Computed values

hybrid DFT (HSE06) gives ZrMo2SiC4 [P3m1] a D(E) averaged from about 0.2 eV below to about 0.2 eV above E$_F$ of 0.231 states/eV per atom.
DFT (r2SCAN) predicts that Zr$_4$FeNi [I422, no. 97] has a D(E) averaged from about 0.2 eV below to about 0.2 eV above E$_F$ of 1.082 states/eV per atom, a G$_{Hill}$ of 25.77 GPa, an isotropic Young's modulus in the Voigt–Reuss–Hill (VRH) scheme of 72.14 GPa, a second-order elastic constant C$_{11}$ of 165.6 GPa, a second-order elastic constant C$_{12}$ of 150.1 GPa and a second-order elastic constant C$_{13}$ of 75.17 GPa.
DFT (r2SCAN) gives NbNi$_8$ [I4/mmm, no. 139] a D(E) averaged from about 0.2 eV below to about 0.2 eV above E$_F$ of 0.991 states/eV per atom, a spin polarization ratio near the Fermi energy of -59.13 % and a maximum atom-resolved spin moment of 0.381 μB.
r2SCAN+D3(BJ) predicts that ZrTeSe$_2$ [Pm, no. 6] has a D(E) averaged from about 0.2 eV below to about 0.2 eV above E$_F$ of 0.117 states/eV per atom.
DFT (r2SCAN) predicts that Y$_2$ZrO$_2$ [I4/mmm, no. 139] has a D(E) averaged from about 0.2 eV below to about 0.2 eV above E$_F$ of 0.832 states/eV per atom, a G$_{Hill}$ of 32.93 GPa, an isotropic Young's modulus in the Voigt–Reuss–Hill (VRH) scheme of 83.88 GPa, a second-order elastic constant C$_{11}$ of 122.9 GPa, a second-order elastic constant C$_{12}$ of 62.19 GPa and a second-order elastic constant C$_{13}$ of 32.15 GPa.
hybrid DFT (HSE06) gives HgSnBi$_2$ [Fm$\bar{3}$m, no. 225] a D(E) averaged from about 0.2 eV below to about 0.2 eV above E$_F$ of 0.473 states/eV per atom and a mean magnitude of the group velocity on the Fermi surface of 10.70 10⁵ m/s.
MN15-L predicts that NbPt$_2$ [Fd$\bar{3}$m, no. 227] has a D(E) averaged from about 0.2 eV below to about 0.2 eV above E$_F$ of 1.258 states/eV per atom.
hybrid DFT (HSE06) predicts that CoFe$_5$ [Amm2, no. 38] ([100] axis strained uniaxially by +0.8%) has a D(E) averaged from about 0.2 eV below to about 0.2 eV above E$_F$ of 0.426 states/eV per atom, a spin polarization ratio near the Fermi energy of -53.00 % and a maximum atom-resolved spin moment of 2.947 μB.
DFT-PBEsol predicts that TaRhNi4 [F-43m] (+2% biaxial strain in the (111) plane) has a D(E) averaged from about 0.2 eV below to about 0.2 eV above E$_F$ of 1.149 states/eV per atom, an energy relative to the unstrained structure of 12.89 meV per atom and a direction-averaged in-plane stress σ$_{ip}$ (positive for tension) of 8.338 GPa.
DFT (r2SCAN) gives Fe4Co2PtNi3 [Amm2] a D(E) averaged from about 0.2 eV below to about 0.2 eV above E$_F$ of 0.663 states/eV per atom, a spin polarization ratio near the Fermi energy of -60.75 % and a maximum atom-resolved spin moment of 3.068 μB.
DFT-PBEsol predicts that AgCu2Sn4 [C2/m] has a D(E) averaged from about 0.2 eV below to about 0.2 eV above E$_F$ of 0.364 states/eV per atom, a G$_{Hill}$ of 20.78 GPa, an isotropic Young's modulus in the Voigt–Reuss–Hill (VRH) scheme of 57.23 GPa, a Poisson's ratio (Hill) of 0.377, a longitudinal sound velocity v$_l$ (polycrystalline) of 3.586 km/s and a transverse wave speed c$_T$ in a polycrystalline solid of 1.594 km/s.
r2SCAN+rVV10 gives ThFe$_2$Si$_2$ [I4/mmm, no. 139] (under uniaxial strain of -3.6% in the [100] direction, other dimensions fixed) a D(E) averaged from about 0.2 eV below to about 0.2 eV above E$_F$ of 0.598 states/eV per atom.
r2SCAN+rVV10 gives Mn3Co4Si [I4/mmm] a D(E) averaged from about 0.2 eV below to about 0.2 eV above E$_F$ of 0.513 states/eV per atom, a spin polarization ratio near the Fermi energy of 94.05 % and a maximum atom-resolved spin moment of 3.179 μB.
DFT (r2SCAN) gives Sc$_4$PSe$_3$ [I4/mmm, no. 139] a D(E) averaged from about 0.2 eV below to about 0.2 eV above E$_F$ of 0.418 states/eV per atom, a G$_{Hill}$ of 53.90 GPa, an isotropic Young's modulus in the Voigt–Reuss–Hill (VRH) scheme of 134.5 GPa, a second-order elastic constant C$_{11}$ of 215.9 GPa, a second-order elastic constant C$_{12}$ of 32.41 GPa and a second-order elastic constant C$_{13}$ of 34.45 GPa.
LAK predicts that L12 TaCo$_3$ ([111] axis strained uniaxially by +1.5%) has a D(E) averaged from about 0.2 eV below to about 0.2 eV above E$_F$ of 0.602 states/eV per atom and a mean magnitude of the group velocity on the Fermi surface of 3.049 10⁵ m/s.
DFT-PBEsol gives Ru$_2$Hf$_2$C$_3$ [C2/m, no. 12] (under uniaxial strain of +2.25% in the [001] direction, other dimensions fixed) a D(E) averaged from about 0.2 eV below to about 0.2 eV above E$_F$ of 0.529 states/eV per atom, an energy relative to the unstrained structure of 6.667 meV per atom and a longitudinal stress in uniaxial tension (+) or compression (−) of 7.918 GPa.
LAK predicts that Ta$_2$Mn$_3$Al [P4/mmm, no. 123] has a D(E) averaged from about 0.2 eV below to about 0.2 eV above E$_F$ of 0.373 states/eV per atom, a spin polarization ratio near the Fermi energy of -6.11 % and a maximum atom-resolved spin moment of 3.390 μB.
mBEEF gives Ti$_4$InCN$_2$ [P$\bar{6}$m2, no. 187] (keeping the Ti$_4$AlCN$_2$ lattice) a D(E) averaged from about 0.2 eV below to about 0.2 eV above E$_F$ of 0.422 states/eV per atom.
DFT-PBEsol gives Mn$_3$Ru$_4$Zn [R$\bar{3}$m, no. 166] (keeping the Ta$_3$Ru$_4$Zn lattice) a D(E) averaged from about 0.2 eV below to about 0.2 eV above E$_F$ of 0.899 states/eV per atom, a spin polarization ratio near the Fermi energy of 29.34 % and a maximum atom-resolved spin moment of 3.165 μB.
DFT (r2SCAN) gives TaAg$_8$ [I4/mmm, no. 139] a D(E) averaged from about 0.2 eV below to about 0.2 eV above E$_F$ of 0.383 states/eV per atom.
DFT (r2SCAN) gives NiPt$_3$Te$_4$ [Fmmm, no. 69] (+3% equibiaxial strain in (001), other strain components zero) a D(E) averaged from about 0.2 eV below to about 0.2 eV above E$_F$ of 0.143 states/eV per atom, an energy relative to the unstrained structure of 22.18 meV per atom and a direction-averaged in-plane stress σ$_{ip}$ (positive for tension) of 4.360 GPa.
DFT (r2SCAN) gives Hf$_2$NbMo$_3$ [R$\bar{3}$m, no. 166] a D(E) averaged from about 0.2 eV below to about 0.2 eV above E$_F$ of 0.559 states/eV per atom.
r2SCAN+D3(BJ) gives NbWMoSe6 [Cm] (-1% biaxial strain in the (010) plane) a D(E) averaged from about 0.2 eV below to about 0.2 eV above E$_F$ of 0.393 states/eV per atom, an energy relative to the unstrained structure of 1.618 meV per atom and a direction-averaged in-plane stress σ$_{ip}$ (positive for tension) of -1.274 GPa.
rSCAN gives Zr$_3$TiBi$_4$ [P3m1, no. 156] a D(E) averaged from about 0.2 eV below to about 0.2 eV above E$_F$ of 0.579 states/eV per atom.
DFT (r2SCAN) predicts that CoRu7 [Fm-3m] (on the lattice of CoNi7) has a D(E) averaged from about 0.2 eV below to about 0.2 eV above E$_F$ of 0.675 states/eV per atom and a maximum atom-resolved spin moment of 0.000 μB.
r2SCAN+rVV10 gives PdAu [R$\bar{3}$m, no. 166] a D(E) averaged from about 0.2 eV below to about 0.2 eV above E$_F$ of 0.630 states/eV per atom and a mean magnitude of the group velocity on the Fermi surface of 5.192 10⁵ m/s.
AM05 gives Ag$_2$Au$_3$In [C2, no. 5] a D(E) averaged from about 0.2 eV below to about 0.2 eV above E$_F$ of 0.323 states/eV per atom.
DFT (LDA) gives HfZr5GaSb2 [Amm2] (-1% biaxial strain in the (001) plane) a D(E) averaged from about 0.2 eV below to about 0.2 eV above E$_F$ of 0.349 states/eV per atom.
OFR2 predicts that Ge$_7$C [Pmm2, no. 25] has a D(E) averaged from about 0.2 eV below to about 0.2 eV above E$_F$ of 0.059 states/eV per atom.
TPSS predicts that Zr$_2$Mn [I4/mmm, no. 139] has a D(E) averaged from about 0.2 eV below to about 0.2 eV above E$_F$ of 1.254 states/eV per atom and a mean magnitude of the group velocity on the Fermi surface of 2.587 10⁵ m/s.
TASK gives BaHgBi [P63/mmc] a D(E) averaged from about 0.2 eV below to about 0.2 eV above E$_F$ of 0.417 states/eV per atom.
SCAN gives TiAg [Pm-3m] a D(E) averaged from about 0.2 eV below to about 0.2 eV above E$_F$ of 0.681 states/eV per atom, a mean magnitude of the group velocity on the Fermi surface of 3.974 10⁵ m/s, a spin polarization ratio near the Fermi energy of 4.42 % and a maximum atom-resolved spin moment of 0.785 μB.